DFT results

Q: What does ωB97X-D3(BJ) give for the homogeneous gas reaction in which Ru(CO)$_{4}$ oxidatively adds H$_{2}$S to afford RuH(SH)(CO)$_{4}$?
A: The d(S–H) of the broken bond in the product is 2.86 Å, the MBO of the broken S–H bond in the product is 0.00, the d(Ru–S) of the new bond in the product is 2.43 Å, the Mayer bond order of the new Ru-S bond in the product is 0.90, the d(Ru–H) of the new bond in the product is 1.62 Å and the Mayer bond order of the new Ru-H bond in the product is 0.84.

Task: estimate the ωB97X-D3(BJ) result for the prereaction complex for gas-phase formation of RhH(SH)Cl(PF3) from RhCl(PF3) and H2S by oxidative addition (OA) (triplet).
Answer: distance between the S and H atoms whose bond is broken in the reaction 1.34 Å, Mayer bond order of the reaction's scissile S–H bond 0.95, distance between the Rh and S atoms that become bonded in the reaction 2.51 Å, MBO of the Rh–S bond that forms in the reaction 0.51, distance between the Rh and H atoms that become bonded in the reaction 2.93 Å and MBO of the Rh–H bond that forms in the reaction 0.00